Simulation summary

We ran r2SCAN+rVV10 with HSE06 band edges on the cubic AlAs(110)/monoclinic Ga₂O₃(100) interface and found that its hole barrier from AlAs into Ga₂O₃ is 2.89 eV and its electron barrier from Ga₂O₃ into AlAs is 0.701 eV.
We ran r2SCAN+rVV10 with HSE06 band edges on the hexagonal BN(0001)/trigonal Ho₂O₂Se(0001) interface (remark: 4f levels left out) and found that its hole barrier from BN into Ho₂O₂Se is -1.92 eV and its electron barrier from Ho₂O₂Se into BN is 0.632 eV.
When the cubic SrO(100)/tetragonal Ga₂AsP(001) [zincblende (100)] interface is calculated with r2SCAN+rVV10 with HSE06 band edges, the hole barrier from SrO into Ga₂AsP is -1.15 eV and the electron barrier from Ga₂AsP into SrO is 1.86 eV.
We ran r2SCAN+rVV10 with HSE06 band edges on P4/nmm WO3(001) on I4/mmm Sr2TiO4(001) and found that its hole barrier from WO₃ into Sr₂TiO₄ is -2.23 eV and its electron barrier from Sr₂TiO₄ into WO₃ is -4.10 eV.
We ran r2SCAN+rVV10 with HSE06 band edges on the B1 MgO(100)/cubic SnTe(100) interface and found that its hole barrier from MgO into SnTe is -2.64 eV and its electron barrier from SnTe into MgO is 3.80 eV.
We ran r2SCAN+rVV10 with HSE06 band edges on the orthorhombic GaO₂H(100)/1:2 ordered perovskite Ba₃MgNb₂O₉(011̄1) interface and found that its hole barrier from GaO₂H into Ba₃MgNb₂O₉ is -1.97 eV and its electron barrier from Ba₃MgNb₂O₉ into GaO₂H is -0.707 eV.
We ran r2SCAN+rVV10 with HSE06 band edges on the trigonal MgCl₂(0001)/cubic PbSe(100) interface and found that its hole barrier from MgCl₂ into PbSe is -4.55 eV and its electron barrier from PbSe into MgCl₂ is 2.14 eV.
We ran r2SCAN+rVV10 with HSE06 band edges on the zircon GdVO₄(110)/tetragonal BaAu₂O₄(100) interface (remark: 4f levels left out) and found that its hole barrier from GdVO₄ into BaAu₂O₄ is -1.91 eV and its electron barrier from BaAu₂O₄ into GdVO₄ is -0.457 eV.
We ran r2SCAN+rVV10 with HSE06 band edges on the hexagonal ZnO(101̄0)/β-TeO₃(011̄2) interface and found that its hole barrier from ZnO into TeO₃ is 1.78 eV and its electron barrier from TeO₃ into ZnO is 1.15 eV.
We ran r2SCAN+rVV10 with HSE06 band edges on the rhombohedral Bi₂Se₃(0001)/trigonal MgI₂(0001) interface and found that its hole barrier from Bi₂Se₃ into MgI₂ is 0.938 eV and its electron barrier from MgI₂ into Bi₂Se₃ is -2.98 eV.
When the cubic KCl(110)/orthorhombic BaCeO₃(001) interface, lattice match 2 is calculated with r2SCAN+rVV10 with HSE06 band edges, the hole barrier from KCl into BaCeO₃ is -1.62 eV and the electron barrier from BaCeO₃ into KCl is 1.08 eV.
When Fm-3m SrCl2(110) on Fddd Sc2Se3(001) is calculated with r2SCAN+rVV10 with HSE06 band edges, the hole barrier from SrCl₂ into Sc₂Se₃ is -2.57 eV and the electron barrier from Sc₂Se₃ into SrCl₂ is 2.83 eV.